First-principles data

PBEsol+D3 run on LiI [Fm-3m], (110) surface, 8.5 Å film finished: electron affinity = 1.76 eV; vs measured: LiI (Fm-3m): electron affinity 1.4 eV
PET-OMat-S (machine-learned potential) run on Ge2Pd6Si [P-6] finished: heat of formation = -0.58 eV atom⁻¹
DFT (PBE) run on disodium tungstate [Fd-3m], W-site Mo, 1 in every 4 substituted finished: lattice parameter a = 9.241 Å, mean dopant-site bond length (CN = 4) = 1.787 Å, ΔV/V (per-atom volumes) = -0.260 %
PBE+D3(BJ) run on Pt3SSe5 [Cm], freestanding sheet, 1-layer finished: heat of formation = -0.23 eV atom⁻¹